Calculated properties

| Crystal | Symmetry | System | Theory | Remark | Result | expt. |
|---|---|---|---|---|---|---|
| ordered PbZr₀.₅Ti₀.₅O₃ | I4mm, tetragonal | - | MACE-MPA-0 (machine-learned potential) | - | atomic volume 15.1 Å^3/atom | - |
| Ta₃CN₂ | Imm2, orthorhombic | Imm2-ordered, unlike-pair fraction 50% | revTPSS | doubtful: it includes the strain energy of another functional's geometry | ΔE_f -0.94 eV atom⁻¹ | - |
| ordered Si₀.₅Ge₀.₅O₂ | P2₁, monoclinic | - | PW91 | - | calculated minimum direct band gap 4.234 eV | - |
| rock-salt LiCl | Fm-3m | - | SCAN | - | calculated minimum direct band gap 7.271 eV | band gap = 9.5 eV (approximate, exciton absorption not clearly separated, optical absorption) |
| CdZn5As4 | P-42m | - | PET-OMat-S (machine-learned potential) | - | ΔE_f 0.04 eV atom⁻¹ | - |
| C40 WAl₂ | - | - | GGA-PBEsol | doubtful: the cell is unstable against strain in DFT | elastic stiffness c11 295.1 GPa; elastic stiffness c12 95.39 GPa; elastic stiffness c13 86.23 GPa; elastic stiffness c33 391.0 GPa; elastic stiffness c44 -132.6 GPa | - |
| ScLuO₃ | P3m1, trigonal | - | revPBE | - | ΔE_f -3.44 eV atom⁻¹ | - |
| TiGaSb | Fdd2, orthorhombic | - | GGA-PBEsol | - | atomic volume 17.9 Å^3/atom | - |
| Zn₃SeTe₂ | I4̄m2, tetragonal | - | DFT-LDA | - | lowest zone-center optical phonon frequency (negative if imaginary) 52.45 1/cm | - |
| ZrS₂ | P2₁/c, monoclinic | under biaxial strain of +2.4% in the (001) plane | HSE06@PBE | - | calculated minimum direct band gap 2.050 eV | - |
| Ba₂ZrSnO₆ | P4/mmm, tetragonal | +1.5% axial strain in the [001] direction | GGA-PBEsol | - | strain averaged over the two transverse directions -0.324 % | - |
| ordered SnS₁.₅Se₀.₅ | - | 2D form, +1.5% uniaxial strain along the shortest lattice vector | r2SCAN meta-GGA | - | E_strain 1.844 meV/atom; 2D uniaxial stress σ (positive in tension) 1.012 N/m | - |
| LaFeIn2 | Cmmm | - | GGA-PBEsol | - | atomic volume 23.8 Å^3/atom | - |
| NbMn2Al | Fm-3m | +1% biaxial strain in the (001) plane, other dimensions held | DFT-LDA | - | density of states N(E) averaged over approximately E_F ± 0.2 eV 0.854 states/eV per atom; mean Fermi velocity ⟨v_F⟩ 2.185 10⁵ m/s; spin polarisation near the Fermi level -86.98 %; max. atomic spin moment m_s 1.111 μ_B | - |
| GaSe | - | 2D form, +2% in-plane biaxial strain | HSE06 hybrid DFT | - | calculated band-gap energy 2.59 eV | - |
| ScAl₃O₆ | R3̄, rhombohedral | - | GGA-PBEsol | - | lowest zone-center optical phonon frequency (negative if imaginary) 177.3 1/cm; mean high-frequency relative permittivity 3.574; long-wavelength refractive index n_∞ averaged over polarisation directions 1.891; birefringence Δn (n_e − n_o) -0.127 | - |
| AlBN₂ | P6̄m2, hexagonal | - | HSE06 hybrid DFT | - | calculated band-gap energy 4.29 eV | - |
| cubic BSb | - | - | GGA-PBE | - | atomic volume 18.3 Å^3/atom | - |
| MgCo₃Ti₄O₁₂ | Im3̄, cubic | - | PBE+U | - | ΔE_f -2.70 eV atom⁻¹ | - |
| GeSi2 | Imm2 | at 0.5 GPa | r2SCAN meta-GGA | without LO-TO splitting | highest optical phonon frequency at Γ 490 1/cm | - |
| thiospinel CuTi₂S₄ | - | under biaxial strain of +2% in the (001) plane | r2SCAN+rVV10 | doubtful | density of states N(E) averaged over approximately E_F ± 0.4 eV 0.466 states/eV per atom | - |
| Pt6TiSi2 | P-6 | -1% biaxial strain in the (0001) plane | PET-OMat-S (machine-learned potential) | - | atomic volume 15.1 Å^3/atom | - |
| Pb₃ZrTi₂O₉ | P4mm, tetragonal | - | LAK | - | calculated band-gap energy 2.17 eV | - |
| BaTiO₃ | C222₁, orthorhombic | - | GGA-PBE | - | harmonic average of the effective mass of holes over crystal directions 1.721 m₀ | - |
| cubic perovskite BaMoO3 | Pm-3m | - | r2SCAN meta-GGA | - | lowest zone-center optical phonon frequency (negative if imaginary) 145.1 1/cm | - |
| ordered GaTe₀.₅Se₀.₅ | P3m1, trigonal | under biaxial strain of -1.2% in the (0001) plane | PBE+D3(BJ) | - | a 3.890 Å; c lattice constant 32.65 Å; crystallographic density D_x 5.370 g/cm^3; nearest-neighbor distance averaged over all atoms 2.509 Å; min. Ga–1NN distance 2.436 Å; longest Ga–neighbour distance in the first coordination sphere 2.631 Å | - |
| TiCoCuAl | P4mm, tetragonal | +1.6% (001) biaxial strain, out-of-plane dimension fixed | GGA-PBEsol | - | nearest-neighbor distance averaged over all atoms 2.524 Å; min. Co–1NN distance 2.506 Å; longest Co–neighbour distance in the first coordination sphere 2.527 Å | - |
| LaAs₃O₈ | Cm, monoclinic | - | LAK | - | calculated band-gap energy 2.70 eV | - |
| NbCrSe₂ | P6̄m2, hexagonal | +2% (101̄0) biaxial strain, out-of-plane dimension fixed | RPBE | not the ground state | density of states N(E) averaged over approximately E_F ± 0.2 eV 0.419 states/eV per atom; mean Fermi velocity ⟨v_F⟩ 3.185 10⁵ m/s; spin polarisation near the Fermi level 35.93 %; max. atomic spin moment m_s 3.787 μ_B | - |
| Gd2FeNi3 | P63/mmc | - | PBE+U | - | net magnetic moment μ 1.95 Bohr magnetons per atom | - |
| MoRu₉ | P6̄m2, hexagonal | under biaxial strain of -1.5% in the (0001) plane | GGA-PBEsol | - | atomic volume 13.2 Å^3/atom | - |
| Ba₂BiTaO₆ | I4/m, tetragonal | +1.2% axial strain in the [001] direction | r2SCAN meta-GGA | without LO-TO splitting | highest optical phonon frequency at Γ 769 1/cm | - |